HSE06 ΔSCF on r2SCAN geometries run on amorphous InGaZnO4 (a-InGaZnO4), O atom (of those within 4 Å) whose 1s level changes most at an O vacancy holding one H (charge -1; with two electrons trapped on metals) (remark: not checked against measurements; a learned potential made the glass; most sites may ionize in a larger cell; some sites aren't minima in HSE06; some sites include a lasting rearrangement of the glass; most sites are probably less stable than at charge +1) finished: intersite spread in the chemical shift of the O 1s photoelectron binding energy (1σ, 66 sites) = 0.49 eV
LDA on rescaled PBEsol geometries run on Ir (#225), step along [1-12] on the (110) surface, unreconstructed, one layer high, from the vicinal (13 11 -1) surface with terraces 13.3 Å wide (remark: rough, as it depends on the slab's thickness; such dipoles came out smaller than the few measured ones) finished: step-induced dipole moment μ per edge repeat (μ > 0 lowers the work function) = 0.023 D
hybrid DFT (HSE06) run on near-interface Ga vacancy, Si3N4 on the polar faces of Al0.25Ga0.75N, 5.8 Å into the Al0.25Ga0.75N from interface 1, the metal face, (0001), of Al0.25Ga0.75N against Si3N4, at a site bonded to 4 N (remark: one site in one model) finished: M_tot (spin) for charge state -2 = 1 μ_B, shortest N–N internuclear distance across the vacancy with defect charge q = -2 = 3.46 Å, maximum on-site spin moment from Hirshfeld partitioning, on N, charge state -2 = 0.74 μ_B
DFT (r2SCAN) run on Co at the Σ3 (112)[1-10] symmetric tilt grain boundary in fcc Cu, 1.6 solute atoms per nm² (remark: this method missed its lab check; the solute's site lies off the boundary plane) finished: segregation energy at the most stable site, relative to the most stable site in bulk Cu (negative = bound) = 0.01 eV
LAK on r2SCAN geometries run on a-InGaZnO (In:Ga:Zn = 1:4:1), Ga atom (bonded to 5 O; 3.42 Å from the defect) at interstitial H (charge -1; as H on metal; nearest metals In at 1.8 Å, In at 3.0 Å, Ga at 3.1 Å, Ga at 3.2 Å and Ga at 3.2 Å) (remark: such values missed their lab check; a learned potential made the glass; usually not the lowest form at this charge; includes a lasting rearrangement of the glass) finished: ⁷¹Ga NMR quadrupolar coupling parameter C_Q = 10.9 MHz
r2SCAN+rVV10 run on polar orthorhombic (Pca21) HfO2 with La on 12.5% of the cation sites and compensating vacancies on 3.12% of the O sites, (001) film at -2% biaxial strain, one quasi-random Hf28La4O62 cell, lowest unconstrained path found for polarization reversal in 32 formula units (remark: the polar phase is strongly distorted) finished: V_TS per cation = 33.92 Å³, computed band gap E_g (at the transition state) = 4.25 eV
hybrid DFT (HSE06) run on A-type La2O3, substitutional Zr on the La site, charge 0, spin 1/2, about Cs symmetry, nucleus: La with 7 O at 2.37 to 2.78 Å, 3.53 Å from the atom with the most spin, mean of 2 alike (remark: hardly checked against measurements for such a metal; this charge is never the stable one; the isotropic part lacks core polarization) finished: A_iso(¹³⁹La) = -10.2 MHz, anisotropic ¹³⁹La hyperfine coupling constant b (A∥ = a + 2b) = 0.92 MHz
DFT (r2SCAN) run on amorphous In-Ga-Zn oxide (In:Ga:Zn = 1:3:2), O atom (bonded to 1 In and 3 Zn; 3.20 Å from the defect) at an O vacancy with one H 3.9 Å away (charge -1; as H on metal; the missing O was bonded to 1 Ga and 3 Zn; the metals nearest to the vacant site are Ga at 1.6 Å, Zn at 1.6 Å, Ga at 2.0 Å, Ga at 3.2 Å and Ga at 3.3 Å) (remark: not checked against measurements; a learned potential made the glass; it may ionize in a larger cell; metals trap two of the electrons, and in HSE06 such forms are almost never as stable as charge +1; without the cell's charged background, about 0.2 eV higher per unit of positive charge; with the core hole its sign may differ) finished: initial-state ΔBE(O 1s) vs. the O mean in the defect-free film = -0.52 eV, O 1s binding energy shift in the initial-state approximation, relative to the same atom without the defect = 0.20 eV
B3LYP-D4/C-PCM run on Ge-Si bond oxidation in SiGe (modeled as a Ge(OH)2F-SiH3 cluster) by peracetic acid (PAA) in aqueous solution, 3 further explicit waters, etchant at 1 mol/L, multistep oxidation (remark: this method missed its lab check; ωB97M-V's barriers for Ge and SiGe are far above those from measured etch rates) finished: free energy rise between the two structures that determine the ωB97M-V barrier (25 °C) = 52.9 kJ mol⁻¹
ωB97X-D3(BJ) run on saddle point on the gas-phase silylation path Sc(N(CH3)2)3 + Si2H6 → Sc(N(CH3)2)2(SiH3) + SiH3N(CH3)2, singlet path, step 2 of 2 finished: imaginary-mode wavenumber (magnitude) = 198 cm-1, length of the additional Sc-Si bond between the two reactants = 3.04 Å, Mayer bond order of the additional Sc–Si bond between the two reactants = 0.16, length of the additional Sc-H bond between the two reactants = 2.26 Å, Mayer bond order of the additional Sc–H bond between the two reactants = 0.19, q_Hirshfeld (first reactant fragment) = 0.11 e
one-shot HSE06 on r2SCAN+rVV10 orbitals and geometries run on a free-standing (001) film of 6 cation layers cut from tetragonal (P42/nmc) ZrO2, indexed on a 3.6 × 3.6 × 5.2 Å cell, with 1 NH3 taken up on each face per 26 Å² cell (remark: not checked against measurements; the film left that phase as it relaxed, and what it became depends on the search; sensitive to the arrangement of H; the k-mesh can miss a band edge) finished: mean ionization potential (IP) of the top and bottom surfaces = 6.13 eV, electron affinity referenced to the mean vacuum level of the two surfaces = 0.51 eV, computed band gap E_g (counting any surface states) = 5.62 eV
r2SCAN+rVV10 run on polar o-phase (Pca21) Hf0.5Zr0.5O2 (111) layer between two grounded Rh (111) contacts, 6 cation planes thick, ordered alloy, fcc Rh strained to fit the film, abrupt single-domain model, polarization counted from cubic fluorite, with 1/2 O removed and 1/2 N added for each outermost cation at its top interface, polarized away from the top interface, planes counted from the interface that the polarization points away from (remark: not checked against measurements) finished: out-of-plane component of the cation–anion relative polar displacement for cation layer 2 = 0.18 Å, out-of-plane component of the cation–anion relative polar displacement for cation layer 3 = 0.18 Å, out-of-plane component of the cation–anion relative polar displacement for cation layer 4 = 0.18 Å, out-of-plane component of the cation–anion relative polar displacement for cation layer 5 = 0.18 Å, out-of-plane component of the cation–anion relative polar displacement for cation layer 6 = 0.24 Å
ωB97M-V//ωB97X-D3(BJ) run on prereaction complex for the ligand exchange TaHF4(g) + BH3(g) → TaH2F3(g) + BH2F(g), singlet (remark: not checked against measurements) finished: ΔH(298 K) relative to separated reactants = -141.9 kJ mol⁻¹
optB88-vdW//rev-vdW-DF2 run on the reaction SiIOC(CH3)(CHC(CH3)(O))* → acac* + SiI* on Co/Si-terminated CoSi2(110), acac: acetylacetonate (remark: not checked against measurements) finished: reaction energy for separately adsorbed reactants and products = -0.15 eV
DFT (r2SCAN) run on In_Ru substitutional defect in amorphous Ru80P20, mean over sites (remark: not checked against measurements; a learned potential made the glass) finished: E_sub (vs. bulk In and bulk Ru) = 0.21 eV
rev-vdW-DF2 run on TS for inward diffusion of N into FM Co(0001), the most weakly bound atom of an adsorbed layer of 4.2 N atoms/nm² (2 per cell), with the others left on the surface, between its most stable site up to 2.15 Å deep and that 2.15 to 4.3 Å deep finished: vibrational wavenumber of N in the frozen host (lower of two modes normal to the path) = 726 cm-1, larger of the two nitrogen normal-mode frequencies transverse to the reaction path with the host immobilized = 739 cm-1
hybrid DFT (HSE06) run on O vacancy near the interface of HfO2/SiO2 on Si(001) (model 2), 0.1 Å into the amorphous SiO2 from interface 3, the second interface of SiO2 with HfO2, at a site bonded to 1 Hf + 1 Si, Fermi level at the VBM of Si, against O2 molecules (remark: one site in one model; a nearby site is lower; a lower state of another sort isn't counted; includes a wider rearrangement of the stack; not converged with the cell's size; not checked against measurements) finished: formation energy of the +2 charge state = 4.44 eV
r2SCAN+rVV10 run on a 4-atom In cluster on bare rutile TiO2(110), lowest heaped or upright form (remark: depends on the slab's thickness) finished: shortest In-In distance in the cluster = 3.05 Å, shortest distance to a surface O atom = 2.12 Å, net atomic charge summed over the cluster, Bader method = 2.82 e, μ_spin(cluster), Hirshfeld = 0.0 μ_B, adhesion energy from a single-point free-cluster reference at the supported geometry (positive if bound) = 4.63 eV
DFT (PBEsol) run on single tungsten adatom at the B-type step edge, with its triangular microfacet, on rhenium (0001) (remark: the same calculation in r2SCAN+rVV10 missed its lab check on metal adatoms) finished: E_ads(step foot) relative to the gas-phase atom (negative = exothermic) = -8.282 eV
r2SCAN with semicore states run on a-GaZnO (Ga:Zn = 2:1), O atom (bonded to 1 Ga and 3 Zn at 1.86 to 2.11 Å), defect-free, quenched sample 5 (remark: such values missed their lab check; a learned potential made the glass) finished: nuclear quadrupole coupling constant C_Q of ¹⁷O = -2.23 MHz
transition-state theory on PBEsol with r2SCAN+rVV10's prefactor run on single Rh adatom at a densely packed step edge of Pt(100) (remark: the same calculation in r2SCAN+rVV10 missed its lab check on barriers; functionals disagree on its spin) finished: jump rate per path over the step edge to the lower terrace at 25 °C = 2.3e-12 s⁻¹, jump rate per path over the step edge to the lower terrace at 100 °C = 1.7e-07 s⁻¹, jump rate per path over the step edge to the lower terrace at 250 °C = 0.059 s⁻¹, jump rate per path over the step edge to the lower terrace at 400 °C = 69 s⁻¹
LDA on rescaled PBEsol geometries run on W (Im-3m), step along [0-11] (that of faces tilted towards (100)) on the (211) surface, unreconstructed, one layer high, from the vicinal (833) surface with terraces 10.0 Å wide (remark: the same calculation in r2SCAN+rVV10 missed its lab check; depends on the convention for the terraces' area, here their perpendicular projection) finished: energy to form one repeat length of step edge = 659 meV, step energy per unit length = 148.4 meV/Å
ωB97M-V/SMD//B3LYP-D4 run on breaking of the silicon-silicon bond in SiF3-SiH(SiH3)2 (a molecular model of silicon) by the F⁻ ion in water, 3 further explicit waters, etchant at 1 mol/L, associative path (remark: this method missed its lab check) finished: ΔG‡ at 25 °C (maximum rise in G from the reactants or any prior minimum) = 53.8 kJ mol⁻¹, log10 of the pseudo-first-order Eyring rate constant per bond in s⁻¹ at 25 °C and 1 mol/L etchant = 3.4
r2SCAN+rVV10 run on clean (111) surface of silver, band of the rock of CH3 bonded to Si (mixed with the antisymmetric Si-C stretch of CH3 bonded to Si; the 3rd highest in wavenumber of 3 such; 2 modes per cell) at the reacting site after the step SiMe3(NMe2) → SiMe3* + NMe2*, 1.2 nm² cell (remark: the product may have lower forms) finished: proportion of the band due to the named motion = 57 %